Relaxed structures from a DFT study of WO2Cl2 adsorbed on Si-terminated tetragonal WSi2(112) precovered with 14.5 Si per nm²

They can include metastable forms and reference structures, such as a clean host or a free molecule. Learned potentials proposed many of the starting structures, and made any amorphous part.

A slab (Cl2O2Si78W25), relaxed in rev-vdW-DF2 with the first 48 atoms held:
107
Lattice="12.8777 0 0 -3.2607 9.6582 0 0 0 27.5" pbc="T T F"
Si 3.079 3.092 6
Si 9.518 3.092 6
Si -0.154 6.311 6
Si 6.285 6.311 6
Si 3.051 9.531 6
Si 9.49 9.531 6
Si 5.51 2.3 6.67
Si 11.949 2.3 6.67
Si 2.276 5.519 6.67
Si 8.715 5.519 6.67
Si -0.957 8.739 6.67
Si 5.482 8.739 6.67
W 1.479 1.485 7.322
W 7.918 1.485 7.322
W 4.685 4.705 7.322
W 11.124 4.705 7.322
W 1.451 7.924 7.322
W 7.89 7.924 7.322
Si 3.887 0.671 7.973
Si 10.326 0.671 7.973
Si 0.654 3.89 7.973
Si 7.093 3.89 7.973
Si 3.86 7.109 7.973
Si 10.299 7.109 7.973
Si 3.085 3.098 8.643
Si 9.524 3.098 8.643
Si -0.148 6.317 8.643
Si 6.29 6.317 8.643
Si 3.057 9.537 8.643
Si 9.496 9.537 8.643
W 5.493 2.283 9.294
W 11.932 2.283 9.294
W 2.26 5.503 9.294
W 8.699 5.503 9.294
W -0.973 8.722 9.294
W 5.465 8.722 9.294
Si 1.462 1.468 9.946
Si 7.901 1.468 9.946
Si 4.668 4.688 9.946
Si 11.107 4.688 9.946
Si 1.435 7.907 9.946
Si 7.874 7.907 9.946
Si 3.893 0.676 10.616
Si 10.332 0.676 10.616
Si 0.66 3.896 10.616
Si 7.099 3.896 10.616
Si 3.866 7.115 10.616
Si 10.304 7.115 10.616
W 9.493 9.535 11.233
W 3.081 3.083 11.288
W 9.508 3.084 11.261
W -0.156 6.33 11.307
W 6.287 6.304 11.333
W 3.029 9.518 11.306
Si 5.493 2.251 11.892
Si 11.932 2.287 11.892
Si 2.266 5.492 11.929
Si 8.714 5.491 11.891
Si -1.022 8.739 11.934
Si 5.479 8.721 11.898
Si 7.96 7.999 12.541
Si 1.462 1.492 12.574
Si 4.661 4.698 12.618
Si 7.94 1.471 12.714
Si 11.11 4.679 12.663
Si 1.423 7.951 12.706
W 10.376 0.701 13.205
W 0.66 3.927 13.203
W 7.128 3.868 13.238
W 10.294 7.093 13.248
W 3.871 7.111 13.302
W 3.841 0.724 13.352
Si 9.597 3.117 13.841
Si -0.212 6.289 13.88
Si 6.325 6.256 13.91
Si 3.177 9.517 13.861
Si 2.833 3.037 14.188
Si -0.528 1.925 14.404
Si 5.251 2.689 14.384
Si 8.677 5.545 14.494
Si -1.14 8.806 14.51
Si 5.525 8.978 14.471
Si 2.059 5.742 14.571
Si 8.781 8.727 14.792
Si 5.057 0.456 15.646
Si -0.373 4.139 15.698
Si 4.836 6.041 15.717
Si 9.715 1.481 15.79
Si 7.886 3.315 15.831
Si 10.832 5.932 15.771
Si 2.657 1.23 15.898
Si 7.203 7.24 16.048
Si 3.551 8.003 15.958
Si 0.349 0.652 16.146
Si 3.85 3.978 16.332
Si -0.586 7.66 16.474
Si 5.761 2.579 16.835
Si 1.688 5.003 16.849
Si 8.693 5.403 16.924
Si 5.58 9.003 16.879
Si 11.683 2.265 17.016
Si 1.629 7.371 17.202
W 4.099 0.533 17.938
O 5.593 1.728 18.277
O 1.669 8.536 18.449
Cl -1.266 8.602 18.368
Cl 2.653 2.028 18.999

A slab (Cl2O2Si78W25), relaxed in rev-vdW-DF2 with the first 48 atoms held:
107
Lattice="12.8777 0 0 -3.2607 9.6582 0 0 0 27.5" pbc="T T F"
Si 3.079 3.092 6
Si 9.518 3.092 6
Si -0.154 6.311 6
Si 6.285 6.311 6
Si 3.051 9.531 6
Si 9.49 9.531 6
Si 5.51 2.3 6.67
Si 11.949 2.3 6.67
Si 2.276 5.519 6.67
Si 8.715 5.519 6.67
Si -0.957 8.739 6.67
Si 5.482 8.739 6.67
W 1.479 1.485 7.322
W 7.918 1.485 7.322
W 4.685 4.705 7.322
W 11.124 4.705 7.322
W 1.451 7.924 7.322
W 7.89 7.924 7.322
Si 3.887 0.671 7.973
Si 10.326 0.671 7.973
Si 0.654 3.89 7.973
Si 7.093 3.89 7.973
Si 3.86 7.109 7.973
Si 10.299 7.109 7.973
Si 3.085 3.098 8.643
Si 9.524 3.098 8.643
Si -0.148 6.317 8.643
Si 6.29 6.317 8.643
Si 3.057 9.537 8.643
Si 9.496 9.537 8.643
W 5.493 2.283 9.294
W 11.932 2.283 9.294
W 2.26 5.503 9.294
W 8.699 5.503 9.294
W -0.973 8.722 9.294
W 5.465 8.722 9.294
Si 1.462 1.468 9.946
Si 7.901 1.468 9.946
Si 4.668 4.688 9.946
Si 11.107 4.688 9.946
Si 1.435 7.907 9.946
Si 7.874 7.907 9.946
Si 3.893 0.676 10.616
Si 10.332 0.676 10.616
Si 0.66 3.896 10.616
Si 7.099 3.896 10.616
Si 3.866 7.115 10.616
Si 10.304 7.115 10.616
W 9.486 9.534 11.228
W 3.08 3.092 11.336
W 9.517 3.079 11.263
W -0.165 6.326 11.276
W 6.288 6.313 11.334
W 3.044 9.518 11.309
Si 5.502 2.255 11.898
Si 11.922 2.29 11.896
Si 2.266 5.508 11.923
Si 8.713 5.496 11.89
Si -1.03 8.744 11.934
Si 5.475 8.715 11.917
Si 7.953 7.988 12.527
Si 1.432 1.457 12.611
Si 4.688 4.705 12.625
Si 11.103 4.689 12.638
Si 7.934 1.455 12.687
Si 1.43 7.929 12.704
W 7.138 3.857 13.19
W 0.649 3.955 13.2
W 3.867 0.701 13.277
W 10.378 0.683 13.258
W 3.863 7.124 13.293
W 10.292 7.088 13.273
Si 9.573 3.109 13.85
Si -0.226 6.307 13.812
Si 6.324 6.218 13.936
Si 3.024 9.514 13.921
Si 2.942 3.092 13.996
Si -0.434 1.828 14.363
Si 5.408 2.58 14.482
Si 8.715 5.463 14.484
Si 5.374 9.017 14.496
Si 2.001 5.887 14.59
Si -1.016 8.707 14.568
Si 8.674 8.615 14.8
Si 2.777 1.26 15.637
Si -0.421 4.095 15.596
Si 4.721 5.982 15.66
Si 9.624 1.413 15.825
Si 7.752 3.263 15.797
Si 10.828 5.93 15.782
Si 4.991 0.385 15.998
Si 0.491 0.44 16.098
Si 7.157 7.154 16.094
Si 3.754 3.85 16.209
Si 3.491 7.918 16.191
Si -0.537 7.596 16.608
Si 11.735 2.188 16.807
Si 5.656 2.501 16.94
Si 8.65 5.339 16.914
Si 1.608 6.637 16.931
Si 5.583 8.912 16.911
Si 1.509 4.309 17.1
W 1.026 1.384 18.385
O 1.164 3.313 18.39
Cl -1.402 8.377 18.475
Cl 3.187 1.485 19.286
O -0.122 0.845 19.519

A slab (Cl2O2Si78W25), relaxed in rev-vdW-DF2 with the first 48 atoms held:
107
Lattice="12.8777 0 0 -3.2607 9.6582 0 0 0 27.5" pbc="T T F"
Si 3.079 3.092 6
Si 9.518 3.092 6
Si -0.154 6.311 6
Si 6.285 6.311 6
Si 3.051 9.531 6
Si 9.49 9.531 6
Si 5.51 2.3 6.67
Si 11.949 2.3 6.67
Si 2.276 5.519 6.67
Si 8.715 5.519 6.67
Si -0.957 8.739 6.67
Si 5.482 8.739 6.67
W 1.479 1.485 7.322
W 7.918 1.485 7.322
W 4.685 4.705 7.322
W 11.124 4.705 7.322
W 1.451 7.924 7.322
W 7.89 7.924 7.322
Si 3.887 0.671 7.973
Si 10.326 0.671 7.973
Si 0.654 3.89 7.973
Si 7.093 3.89 7.973
Si 3.86 7.109 7.973
Si 10.299 7.109 7.973
Si 3.085 3.098 8.643
Si 9.524 3.098 8.643
Si -0.148 6.317 8.643
Si 6.29 6.317 8.643
Si 3.057 9.537 8.643
Si 9.496 9.537 8.643
W 5.493 2.283 9.294
W 11.932 2.283 9.294
W 2.26 5.503 9.294
W 8.699 5.503 9.294
W -0.973 8.722 9.294
W 5.465 8.722 9.294
Si 1.462 1.468 9.946
Si 7.901 1.468 9.946
Si 4.668 4.688 9.946
Si 11.107 4.688 9.946
Si 1.435 7.907 9.946
Si 7.874 7.907 9.946
Si 3.893 0.676 10.616
Si 10.332 0.676 10.616
Si 0.66 3.896 10.616
Si 7.099 3.896 10.616
Si 3.866 7.115 10.616
Si 10.304 7.115 10.616
W 9.482 9.537 11.241
W 3.084 3.09 11.329
W 9.516 3.083 11.268
W -0.162 6.325 11.277
W 6.299 6.314 11.317
W 3.045 9.523 11.252
Si 5.491 2.258 11.92
Si 11.919 2.273 11.916
Si 2.278 5.501 11.918
Si 8.717 5.512 11.894
Si -1.028 8.753 11.938
Si 5.454 8.713 11.958
Si 1.46 1.479 12.593
Si 11.11 4.693 12.649
Si 1.467 7.969 12.632
Si 7.939 7.995 12.561
Si 7.908 1.44 12.654
Si 4.691 4.687 12.667
W 3.877 0.7 13.239
W 7.137 3.85 13.213
W 0.651 3.929 13.191
W 3.866 7.132 13.207
W 10.334 0.677 13.265
W 10.331 7.104 13.261
Si 9.556 3.162 13.815
Si -0.191 6.277 13.813
Si 6.291 6.161 13.918
Si 2.962 3.132 14.022
Si -0.492 1.875 14.422
Si 2.801 9.286 14.364
Si 5.707 2.132 14.495
Si 8.656 5.596 14.49
Si -0.826 8.646 14.534
Si 2.086 5.846 14.556
Si 5.229 9.127 14.571
Si 8.801 8.752 14.773
Si 2.751 1.273 15.574
Si 4.692 6.502 15.646
Si 9.807 1.655 15.676
Si -0.386 4.124 15.663
Si 7.828 3.33 15.776
Si 10.81 5.954 15.787
Si 3.905 4.226 16.012
Si 7.298 7.137 16.015
Si 0.479 0.607 16.164
Si 2.764 8.802 16.717
Si 5.623 2.794 16.846
Si 1.693 4.753 16.804
Si 1.334 7.01 16.832
Si -0.912 7.793 16.795
Si 8.693 5.339 16.933
Si 5.221 8.522 16.944
Si 11.776 2.242 17.03
Si 4.446 0.809 17.213
O 3.466 0.42 18.547
W -0.77 8.653 19.265
Cl -1.369 6.382 19.358
O -2.245 9.365 19.715
Cl 0.726 8.261 20.965

A slab (Cl2O2Si78W25), relaxed in rev-vdW-DF2 with the first 48 atoms held:
107
Lattice="12.8777 0 0 -3.2607 9.6582 0 0 0 27.5" pbc="T T F"
Si 3.079 3.092 6
Si 9.518 3.092 6
Si -0.154 6.311 6
Si 6.285 6.311 6
Si 3.051 9.531 6
Si 9.49 9.531 6
Si 5.51 2.3 6.67
Si 11.949 2.3 6.67
Si 2.276 5.519 6.67
Si 8.715 5.519 6.67
Si -0.957 8.739 6.67
Si 5.482 8.739 6.67
W 1.479 1.485 7.322
W 7.918 1.485 7.322
W 4.685 4.705 7.322
W 11.124 4.705 7.322
W 1.451 7.924 7.322
W 7.89 7.924 7.322
Si 3.887 0.671 7.973
Si 10.326 0.671 7.973
Si 0.654 3.89 7.973
Si 7.093 3.89 7.973
Si 3.86 7.109 7.973
Si 10.299 7.109 7.973
Si 3.085 3.098 8.643
Si 9.524 3.098 8.643
Si -0.148 6.317 8.643
Si 6.29 6.317 8.643
Si 3.057 9.537 8.643
Si 9.496 9.537 8.643
W 5.493 2.283 9.294
W 11.932 2.283 9.294
W 2.26 5.503 9.294
W 8.699 5.503 9.294
W -0.973 8.722 9.294
W 5.465 8.722 9.294
Si 1.462 1.468 9.946
Si 7.901 1.468 9.946
Si 4.668 4.688 9.946
Si 11.107 4.688 9.946
Si 1.435 7.907 9.946
Si 7.874 7.907 9.946
Si 3.893 0.676 10.616
Si 10.332 0.676 10.616
Si 0.66 3.896 10.616
Si 7.099 3.896 10.616
Si 3.866 7.115 10.616
Si 10.304 7.115 10.616
W 9.49 9.533 11.233
W 3.083 3.091 11.326
W 9.514 3.083 11.254
W -0.165 6.325 11.279
W 6.287 6.319 11.324
W 3.043 9.518 11.3
Si 5.495 2.254 11.894
Si 11.923 2.281 11.921
Si 2.263 5.495 11.929
Si 8.712 5.508 11.888
Si -1.03 8.743 11.942
Si 5.478 8.717 11.919
Si 1.438 1.472 12.572
Si 4.686 4.713 12.618
Si 11.097 4.681 12.649
Si 7.963 8.009 12.576
Si 7.924 1.46 12.675
Si 1.426 7.922 12.7
W 10.361 0.705 13.242
W 0.65 3.929 13.21
W 7.117 3.87 13.173
W 3.877 0.696 13.278
W 3.855 7.119 13.283
W 10.311 7.098 13.281
Si 9.544 3.122 13.832
Si -0.233 6.252 13.82
Si 6.356 6.234 13.907
Si 3.056 9.506 13.902
Si 2.903 3.028 14.046
Si -0.496 1.853 14.464
Si 5.397 2.584 14.472
Si 8.737 5.455 14.479
Si -0.911 8.626 14.545
Si 5.392 9.031 14.496
Si 2.012 5.846 14.587
Si 8.773 8.695 14.855
Si 2.62 1.147 15.623
Si -0.46 4.051 15.675
Si 4.793 6.039 15.652
Si 9.535 1.476 15.768
Si 7.727 3.267 15.765
Si 5.006 0.403 15.909
Si 10.839 5.999 15.865
Si 7.185 7.212 16.041
Si 3.906 3.899 16.125
Si 3.463 7.912 16.175
Si 0.165 0.585 16.38
Si -0.42 7.638 16.651
Si 5.698 2.471 16.946
Si 8.628 5.354 16.896
Si 1.658 6.506 16.943
Si 5.555 8.937 16.893
Si 11.454 2.254 16.967
Si 1.652 4.113 16.979
O -0.745 8.762 17.864
O 1.734 2.778 18.026
W 2.102 0.914 18.169
Cl 0.327 0.481 19.586
Cl 3.73 1.183 19.806

A slab (Si78W24), relaxed in rev-vdW-DF2 with the first 48 atoms held:
102
Lattice="12.8777 0 0 -3.2607 9.6582 0 0 0 27.5" pbc="T T F"
Si 3.079 3.092 6
Si 9.518 3.092 6
Si -0.154 6.311 6
Si 6.285 6.311 6
Si 3.051 9.531 6
Si 9.49 9.531 6
Si 5.51 2.3 6.67
Si 11.949 2.3 6.67
Si 2.276 5.519 6.67
Si 8.715 5.519 6.67
Si -0.957 8.739 6.67
Si 5.482 8.739 6.67
W 1.479 1.485 7.322
W 7.918 1.485 7.322
W 4.685 4.705 7.322
W 11.124 4.705 7.322
W 1.451 7.924 7.322
W 7.89 7.924 7.322
Si 3.887 0.671 7.973
Si 10.326 0.671 7.973
Si 0.654 3.89 7.973
Si 7.093 3.89 7.973
Si 3.86 7.109 7.973
Si 10.299 7.109 7.973
Si 3.085 3.098 8.643
Si 9.524 3.098 8.643
Si -0.148 6.317 8.643
Si 6.29 6.317 8.643
Si 3.057 9.537 8.643
Si 9.496 9.537 8.643
W 5.493 2.283 9.294
W 11.932 2.283 9.294
W 2.26 5.503 9.294
W 8.699 5.503 9.294
W -0.973 8.722 9.294
W 5.465 8.722 9.294
Si 1.462 1.468 9.946
Si 7.901 1.468 9.946
Si 4.668 4.688 9.946
Si 11.107 4.688 9.946
Si 1.435 7.907 9.946
Si 7.874 7.907 9.946
Si 3.893 0.676 10.616
Si 10.332 0.676 10.616
Si 0.66 3.896 10.616
Si 7.099 3.896 10.616
Si 3.866 7.115 10.616
Si 10.304 7.115 10.616
W 9.482 9.533 11.237
W 3.081 3.092 11.338
W 9.517 3.08 11.271
W -0.158 6.323 11.266
W 6.297 6.313 11.318
W 3.046 9.525 11.275
Si 5.492 2.269 11.914
Si 11.925 2.268 11.922
Si 2.276 5.504 11.916
Si 8.718 5.511 11.89
Si -1.029 8.756 11.939
Si 5.46 8.714 11.96
Si 1.458 1.465 12.623
Si 11.116 4.691 12.635
Si 1.459 7.964 12.63
Si 7.944 7.987 12.561
Si 7.915 1.441 12.661
Si 4.692 4.688 12.67
W 3.88 0.708 13.229
W 0.653 3.925 13.194
W 7.15 3.859 13.217
W 3.864 7.136 13.205
W 10.337 7.102 13.232
W 10.345 0.668 13.269
Si 9.566 3.163 13.814
Si -0.19 6.267 13.8
Si 6.295 6.16 13.921
Si 2.97 3.137 14.039
Si 2.814 9.305 14.331
Si -0.46 1.837 14.44
Si 5.717 2.113 14.456
Si 8.687 5.607 14.49
Si -0.732 8.576 14.542
Si 2.105 5.825 14.551
Si 5.25 9.114 14.596
Si 8.834 8.77 14.754
Si 2.798 1.262 15.605
Si 4.683 6.506 15.637
Si 9.843 1.671 15.669
Si -0.356 4.149 15.668
Si 7.858 3.346 15.789
Si 10.839 6.026 15.78
Si 3.875 4.253 16.045
Si 7.309 7.143 15.997
Si 0.561 0.508 16.239
Si 2.753 8.839 16.721
Si 5.645 2.827 16.798
Si 1.667 4.903 16.813
Si 1.172 7.166 16.848
Si 8.718 5.359 16.925
Si -1.081 8.004 16.864
Si 11.842 2.211 16.987
Si 5.198 8.484 16.967
Si 4.505 0.874 17.291
